Calculations on tetragonal Pd$_{5}$TlAs (P4/mmm, No. 123) with r2SCAN meta-GGA yield a mean Bader atomic volume of palladium of 16.7 Å^3, a mean Bader atomic volume of thallium of 17.6 Å^3 and a mean Bader atomic volume of arsenic of 14.2 Å^3. With r²SCAN+U, we obtain for monoclinic Fe$_{7}$Si$_{4}$O$_{16}$ (P2$_{1}$/c, No. 14) a mean Bader atomic volume of iron of 9.4 Å^3, a mean Bader atomic volume of silicon of 2.8 Å^3 and a mean Bader atomic volume of oxygen of 13.7 Å^3.